Computed values

Calculations on Se on Si's site in diamond cubic Si (space group Fd-3m) with DFT-HSE06 yield a nearest-neighbour Se–Si distance, charge state +1 of 2.48 angstrom, an off-centre displacement of the Se atom at charge +1 of 0.01 angstrom, a nearest-neighbour Se–Si distance, charge state 0 of 2.47 angstrom and an off-centre displacement of the Se atom at charge 0 of 0.03 angstrom.